CoSi (space group No. 198), randomly distributed N interstitials, 3.1 per 100 host sites, ferromagnetic initial configuration by GGA-PBEsol => shortest distance from N to the nearest N 2.82 Å, shortest distance from N to the nearest Co 1.81 Å, shortest distance from N to the nearest Si 1.69 Å, shortest distance from Co to the nearest Co 2.47 Å, shortest distance from Co to the nearest Si 2.15 Å, shortest distance from Si to the nearest Si 2.37 Å